First-principles data

- monoclinic InAlBP3 (Cm, monoclinic), same cell size and shape as InAlBAs3: DFT (r2SCAN) (remark: doubtful: the result may have an error that comes from the set-up or the analysis) average distance from the P site to its first coordination shell 2.286 Å